First-principles data

Formula  Space group  Case  Functional  Volume [Å³ per atom]
W2Pt2AlCu  P21/m  -  EAM (force field)  15.3
C4Cl6  C2/m  at 3 GPa  vdW-DF3-opt1  18.1
MgGa6Al  P4/mmm  at 10 GPa  r2SCAN+rVV10  15.3
CuSn2Te3  Immm  +3.6% uniaxial strain along [100]  r²SCAN  28.0
NbVTi2O8  C222  -  MACE-MPA-0 (machine-learned potential)  12.4
RuPt3Al4  P4/mmm  -  optPBE-vdW  14.5
La2AlSi  Amm2  -1.5% biaxial strain in the (010) plane  optB88-vdW  27.2
C4Br4S3  P-1  -  r2SCAN+D3(BJ)  22.9